DFT results

beta-PbF2 by GGA-PBE → formation energy -2.42 eV per atom; vs experimental value: formation enthalpy -161.6 kcal/mol (β, 298 K)